Re diffusion in bulk Rh
functional: RPBE
remark: the same calculation in r2SCAN missed its lab check; not relaxed in its magnetic state
migration barrier of the pair of substitutional Re and a vacancy on Rh sites: 2.55 eV